Computed values

r2SCAN+rVV10 predicts that an m-ZrO2 (111) slab in vacuum (P21/c, 5 cation layers) (uncovered surfaces) (remark: not checked against measurements) has a mean bond length in cation layer 1 (counted from the surface, mean of both faces) of 2.115 Å, a mean bond length in cation layer 2 (counted from the surface, mean of both faces) of 2.139 Å and a mean bond length in cation layer 3 (counted from the surface, mean of both faces) of 2.140 Å.